First-principles data

alpha-quartz SiO2, Mg_Si-Ga_Si, charge 0, spin 1/2, about C1 symmetry, nucleus: Si with 4 O at 1.56 to 1.64 Å, 3.96 Å from the atom with the most spin by r²SCAN on HSE06 geometries => net spin on the atom (in its Voronoi cell) 0.000 electrons
monoclinic HfO2 (space group P21/c), Cu_i-Mg_Hf, charge 0, spin 1/2, about C1 symmetry, nucleus: Hf with 7 O at 2.00 to 2.28 Å, 3.77 Å from the atom with the most spin by r²SCAN on HSE06 geometries => net spin on the atom (in its Voronoi cell) 0.003 electrons
4H-SiC, Be_Si-B_C, 4H polytype, charge 0, spin 1/2, on the hexagonal site of Si and the quasi-cubic site of C, about Cs symmetry, nucleus: Si with 3 C at 1.87 to 1.90 Å and 1 B at 1.96 Å, 1.96 Å from the atom with the most spin, mean of 2 alike by r²SCAN on HSE06 geometries (remark: this charge is never the stable one; probably depends on the cell's size) => net spin on the atom (in its Voronoi cell) 0.023 electrons
hexagonal La2O3, point defect C_O, charge 0, spin 1, on the O site with 6 La at a mean 2.73 Å, about C2h symmetry, nucleus: La with 7 O at 2.36 to 2.74 Å, 5.14 Å from the atom with the most spin, mean of 4 alike by DD-PBE0 on HSE06 geometries => net spin on the atom (in its Voronoi cell) 0.001 electrons
monoclinic ZrO2 (space group P21/c), Sr_Zr-C_O, charge -1, spin 1/2, on the O site with 3 Zr at a mean 2.09 Å, about C1 symmetry, nucleus: O with 3 Zr at 2.07 to 2.10 Å, 2.76 Å from the atom with the most spin by r²SCAN on HSE06 geometries => net spin on the atom (in its Voronoi cell) 0.031 electrons
wurtzite AlN (space group P63mc), Ti on Al's site, charge 0, spin 1/2, about Cs symmetry, nucleus: Ti with 4 N at 1.96 to 2.06 Å, part of the defect and with the most spin by PBEsol on HSE06 geometries => net spin on the atom (in its Voronoi cell) 0.790 electrons
diamond cubic Si (space group Fd-3m), In on Si's site next to Te on Si's site, charge 0, spin 1/2, about C3v symmetry, nucleus: Si with 4 Si at 2.35 to 2.36 Å, 3.63 Å from the atom with the most spin, mean of 6 alike by DD-PBE0 on HSE06 geometries (remark: the cell is far too small for this state) => net spin on the atom (in its Voronoi cell) 0.011 electrons
rutile SnO2 (space group P42/mnm), Ga on Sn's site next to Zn on Sn's site, charge -2, spin 1/2, about Cs symmetry, nucleus: Sn with 6 O at 1.99 to 2.14 Å, 2.14 Å from the atom with the most spin by r²SCAN on HSE06 geometries => net spin on the atom (in its Voronoi cell) -0.007 electrons
ordered Hf0.5Zr0.5O2 (space group Pc), Ta_Hf-N_O, polar orthorhombic phase, Hf and Zr in alternate (001) planes, charge -1, spin 1/2, on the O site with 2 Hf and 2 Zr at a mean 2.19 Å, about C1 symmetry, nucleus: Zr with 7 O at 2.04 to 2.25 Å, 3.46 Å from the atom with the most spin by DD-PBE0 on HSE06 geometries => net spin on the atom (in its Voronoi cell) 0.013 electrons